Simulation summary

RPBE//rev-vdW-DF2 gives the dissociation of adsorbed CH2C(CH2)O into adsorbed CH2C(CH)O and H on Pt(111) a reaction barrier measured from the adsorbed reactant of 0.82 eV.
r²SCAN+rVV10//rev-vdW-DF2 predicts that the reaction ZrCl2* → ZrCl* + Cl* on Si-terminated ZrSi2(021) (axes c < a < b) (remark: the same calculation in rev-vdW-DF2 missed its lab check; the barrier may be too low, as DFT didn't follow the whole path) has a reaction barrier measured from the adsorbed reactant of 0.89 eV.
RPBE//rev-vdW-DF2 gives the dissociation of adsorbed SiCl3CH3 into adsorbed CH3 and SiCl3 on the Si-terminated NbSi2(10-12) surface (remark: a lower path, on which other bonds change too, may exist; only an estimate, as no saddle converged; the reactant is unbound in this method, so this means little) a reaction barrier measured from the adsorbed reactant of 2.00 eV.
rev-vdW-DF2 predicts that the reaction Ru(dmbd)(CO)3* → Ru(CO)3* + dmbd* on Ru(0001) (dmbd: 2,3-dimethylbutadiene) (remark: this method missed its lab check; a ligand is bound by another atom than usual; the path may rise further; only an estimate, as no saddle converged) has a reaction barrier measured from the adsorbed reactant of 1.27 eV.
RPBE//rev-vdW-DF2 gives Ta(HI)(NH)(ads) → Ta(NH)(ads) + HI(ads) on ε-TaN(10-11) (N termination) a reaction barrier measured from the adsorbed reactant of 0.91 eV.
r²SCAN+rVV10//rev-vdW-DF2 gives dissociation of adsorbed SiH3I into adsorbed SiH3 and an adsorbed I atom on Si-terminated IrSi(011) (axes b < a < c) (remark: the same calculation in rev-vdW-DF2 missed its lab check; the saddle has no imaginary mode on a rigid slab; it probably has a faster way to split; the saddle is mainly another motion than the bond's breaking) a reaction barrier measured from the adsorbed reactant of 0.03 eV and a transition-state level on the energy profile, with the gas-phase reactant as zero of -0.64 eV.
optB88-vdW//rev-vdW-DF2 predicts that the dissociation of adsorbed SiCl(CH3)3 into adsorbed Si(CH3)3 and Cl on Co(0001) (remark: the same calculation in rev-vdW-DF2 missed its lab check) has a reaction barrier measured from the adsorbed reactant of 0.70 eV and a transition-state level on the energy profile, with the gas-phase reactant as zero of 0.04 eV.
RPBE//rev-vdW-DF2 predicts that scission of CH3NHCH* into CH3NHC* and H* on the (100) face of the δ phase of Ni2Si terminated by Ni (axes b < a < c) has a reaction barrier measured from the adsorbed reactant of 0.71 eV.
r²SCAN+rVV10//rev-vdW-DF2 predicts that the elementary step Ir(CH2CHCH2)(CO)* + * → Ir(CH2CHCH2)* + CO* on Ir(211) (remark: the same calculation in rev-vdW-DF2 missed its lab check) has a reaction barrier measured from the adsorbed reactant of 0.63 eV.
r²SCAN+rVV10//rev-vdW-DF2 predicts that the dissociation of adsorbed COH into adsorbed CO and H on Mo(110) (remark: the same calculation in rev-vdW-DF2 missed its lab check) has a reaction barrier measured from the adsorbed reactant of 0.94 eV.
RPBE//rev-vdW-DF2 predicts that the reaction CH2C(O)CH2O* → CH2C(CH2)O* + O* on Cu(111) has a reaction barrier measured from the adsorbed reactant of 0.97 eV.
rev-vdW-DF2 predicts that the reaction Co(CO)2* → Co(CO)* + CO* on Co/Si-terminated CoSi(100) precovered with 8.5 SiCl per nm² (surface cell area 1.17 nm²) (remark: this method missed its lab check on clean surfaces' barriers; the layer rearranges into a higher form than its reference, and a lower one may exist; the search may have missed a lower arrangement of the layer; only an estimate, as no saddle converged) has a reaction barrier measured from the adsorbed reactant of 0.23 eV and a reverse activation energy relative to the separately adsorbed products of 1.30 eV.
r²SCAN+rVV10//rev-vdW-DF2 predicts that SiH2Cl* → SiH2* + Cl* on Si-terminated HfSi(210) (b < c < a) (remark: the same calculation in rev-vdW-DF2 missed its lab check) has a reaction barrier measured from the adsorbed reactant of 0.05 eV.
r²SCAN+rVV10//rev-vdW-DF2 gives Al(CH3CH(CH3)O)I* → AlI* + CH3CH(CH3)O* on the Al-terminated γ-TiAl(110) surface (remark: the same calculation in rev-vdW-DF2 missed its lab check; the slab's lower magnetic state isn't used) a reaction barrier measured from the adsorbed reactant of 0.76 eV.
r²SCAN+rVV10//rev-vdW-DF2 gives the dissociation of adsorbed CH3CHC into adsorbed CH2CHC and H on Ni(111) (remark: the same calculation in rev-vdW-DF2 missed its lab check) a reaction barrier measured from the adsorbed reactant of 0.84 eV.
rev-vdW-DF2 gives the reaction H2* → 2 H* on Si-terminated tetragonal MoSi2(112) precovered with 12.1 Si per nm² (surface cell area 1.24 nm²) (remark: this method missed its lab check on clean surfaces' barriers; the surface itself rearranges; the layer rearranges into a lower form than its reference) a reaction barrier measured from the adsorbed reactant of 0.71 eV, a reverse activation energy relative to the separately adsorbed products of 1.80 eV and a transition-state level on the energy profile, with the gas-phase reactant as zero of 0.63 eV.
RPBE//rev-vdW-DF2 gives WCl* → W* + Cl* on Si-terminated tetragonal WSi2(112) a reaction barrier measured from the adsorbed reactant of 1.49 eV.
RPBE//rev-vdW-DF2 predicts that Al(N(CH3)2)2(Cp)* → Al(N(CH3)2)(Cp)* + N(CH3)2* on the Al/Ir-terminated IrAl(110) surface has a reaction barrier measured from the adsorbed reactant of 1.09 eV and a transition-state level on the energy profile, with the gas-phase reactant as zero of -0.19 eV.
optB88-vdW//rev-vdW-DF2 gives N(CH3)3_ads → CH3N(CH2)CH3_ads + H_ads on aluminum-terminated RuAl(100) (remark: the same calculation in rev-vdW-DF2 missed its lab check) a reaction barrier measured from the adsorbed reactant of 1.45 eV and a transition-state level on the energy profile, with the gas-phase reactant as zero of 0.41 eV.
rev-vdW-DF2 gives hydrogen transfer from Si2H6* to the Sc/Si-terminated ScSi(010) surface (c < a < b axis convention) to give SiH3SiH2* and H* (remark: this method missed its lab check) a reaction barrier measured from the adsorbed reactant of 0.22 eV and a transition-state level on the energy profile, with the gas-phase reactant as zero of -1.62 eV.
optB88-vdW//rev-vdW-DF2 gives the reaction Al(CH2CHCH2)(N(CH3)2)* → Al(CH2CHCH2)* + N(CH3)2* on Al/Ni-terminated NiAl(110) (remark: the same calculation in rev-vdW-DF2 missed its lab check; the saddle has no imaginary mode on a rigid slab) a reaction barrier measured from the adsorbed reactant of 1.00 eV.
rev-vdW-DF2 gives the surface reaction SiH2I2(ads) → SiH2I(ads) + I(ads) on Ni/Si-terminated NiSi(111) with 2.6 Si adatoms per nm² (surface cell area 1.16 nm²) (remark: this method missed its lab check on clean surfaces' barriers) a reaction barrier measured from the adsorbed reactant of 0.42 eV, a reverse activation energy relative to the separately adsorbed products of 1.33 eV and a transition-state level on the energy profile, with the gas-phase reactant as zero of -0.19 eV.
r²SCAN+rVV10//rev-vdW-DF2 predicts that the reaction Sc(Cp)* → Sc(cyclo[CCHCHCHCH])* + H* on Al/Sc-terminated Al3Sc(111) (remark: the same calculation in rev-vdW-DF2 missed its lab check) has a reaction barrier measured from the adsorbed reactant of 1.26 eV.
RPBE//rev-vdW-DF2 predicts that CH2NH_ads → CH2_ads + NH_ads on Mo2N(001) (β phase, Mo/N surface termination) has a reaction barrier measured from the adsorbed reactant of 1.53 eV and a transition-state level on the energy profile, with the gas-phase reactant as zero of 0.04 eV.
RPBE//rev-vdW-DF2 predicts that the reaction Ti(Cp)* → Ti(cyclo[CCHCHCHCH])* + H* on N/Ti-terminated TiN(100) has a reaction barrier measured from the adsorbed reactant of 1.83 eV.
rev-vdW-DF2 gives (CH3)3CNH2_ads → (CH3)3CNH_ads + H_ads on silicon-terminated Mo3Si(110) (remark: this method missed its lab check) a reaction barrier measured from the adsorbed reactant of 1.28 eV and a transition-state level on the energy profile, with the gas-phase reactant as zero of 0.02 eV.
optB88-vdW//rev-vdW-DF2 predicts that the reaction chain-C6* → CCCCC* + C* on Si-terminated PtSi(011) (axes b < a < c) (chain-C6: a chain of bare carbon atoms) (remark: the same calculation in rev-vdW-DF2 missed its lab check) has a reaction barrier measured from the adsorbed reactant of 2.68 eV.
rev-vdW-DF2 gives the reaction CCHCHCHCHO* → CCHCHCHCO* + H* on Rh(211) (remark: this method missed its lab check) a reaction barrier measured from the adsorbed reactant of 0.57 eV.
rev-vdW-DF2 predicts that SiBr3CH3_ads → SiBr2CH3_ads + Br_ads on silicon-terminated TaSi2(10-12) (remark: this method missed its lab check) has a reaction barrier measured from the adsorbed reactant of 0.42 eV and a transition-state level on the energy profile, with the gas-phase reactant as zero of -0.10 eV.
r²SCAN+rVV10//rev-vdW-DF2 gives the reaction Al(Me-amd)(CH3)* → Al(CH3)* + Me-amd* on Al-terminated θ-CuAl2(001) (Me-amd: N,N'-dimethylacetamidinate) (remark: the same calculation in rev-vdW-DF2 missed its lab check) a reaction barrier measured from the adsorbed reactant of 0.55 eV.
rev-vdW-DF2 gives the Hf(NH2)Cl3* fragmentation step giving HfCl3* + NH2* on a HfN(100) slab with an Hf/N mixed termination (remark: this method missed its lab check; the program warned about an electronic state) a reaction barrier measured from the adsorbed reactant of 1.55 eV.
rev-vdW-DF2 gives CH3OH_ads → CH2OH_ads + H_ads on silicon-terminated NiSi2(111) (remark: this method missed its lab check) a reaction barrier measured from the adsorbed reactant of 1.68 eV and a transition-state level on the energy profile, with the gas-phase reactant as zero of 1.20 eV.